Calculated properties

## Sc2CoSiGe (C2/m), Hf substituting for Sc (6-fold site), 1 in 12
PET-MAD-S 1.6 (machine-learned potential) results
substitution energy E_sub: 0.4 eV

## orthorhombic Ba2SiO4, substitutional Rb on the Ba site (7-fold site), 1 in every 8 substituted
MACE-MPA-0+D3(BJ) (machine-learned potential) results
substitution energy E_sub: 3.7 eV

## Sn2NbHfS8 (P3m1, trigonal), substitutional Bi on the Sn site (site 2 of 2), 1 in every 6 substituted
rVV10 results
substitution energy E_sub: 1.2 eV

## PdKRbBr4 (Pmmm, orthorhombic), substitutional Cl on the Br site, 1 in every 16 substituted
DFT (r2SCAN) results
substitution energy E_sub: -0.3 eV

## Mo3TiS4Se4 (P3m1, trigonal), substitutional P on the S site (site 1 of 4), 1 in every 16 substituted
r²SCAN+D3(BJ) results
substitution energy E_sub: 1.7 eV

## Ba4SrIn6 (P-6m2), Al substituting for In (10-fold site), 1 in 18
OFR2 results
remark: doubtful: it includes the strain energy of another functional's geometry
substitution energy E_sub: 0.5 eV

## ScCs2Cl5 (P4/mmm, tetragonal), substitutional I on the Cl site (6-fold site), 1 in every 20 substituted
rSCAN results
remark: doubtful: it includes the strain energy of another functional's geometry
substitution energy E_sub: 1.6 eV

## cubic MoBaO3, substitutional Sc on the Mo site, 1 in every 8 substituted
DFT (r2SCAN) results
remark: doubtful
substitution energy E_sub: -4.9 eV

## LaFI2, substitutional Y on the La site in a sheet, 1 in every 9 substituted
optB88-vdW results
substitution energy E_sub: 0.5 eV

## CuTi5Sb2 (C2/c, monoclinic), substitutional Zn on the Cu site, 1 in every 4 substituted
DFT (r2SCAN) results
substitution energy E_sub: -0.5 eV

## Ni2Co2Fe (I4mm, tetragonal), substitutional Au on the Co site (next to 8 Co and 4 Fe), 1 in every 18 substituted
DFT (r2SCAN) results
substitution energy E_sub: 0.9 eV

## stannite-type SnZnCu2S4, substitutional Zr on the Zn site, 1 in every 4 substituted
AM05 results
remark: doubtful: it includes the strain energy of another functional's geometry
substitution energy E_sub: -0.6 eV

## Rh5Y4Mg (P4/mmm, tetragonal), substitutional Ti on the Y site (14-fold site), 1 in every 16 substituted
hybrid DFT (HSE06) results
substitution energy E_sub: 0.5 eV

## MoSi2-type AlAu2, substitutional Mg on the Al site, 1 in every 9 substituted
hybrid DFT (HSE06) results
substitution energy E_sub: -0.5 eV

## IrMgP (Pnma, orthorhombic), substitutional Al on the Mg site, 1 in every 8 substituted
DFT (PBEsol) results
substitution energy E_sub: 0.9 eV

## Ti3Nb2Ru5 (P-1), Hf substituting for Nb, 1 in 6
r²SCAN+SOC results
remark: doubtful: it includes the strain energy of another functional's geometry
substitution energy E_sub: -1.1 eV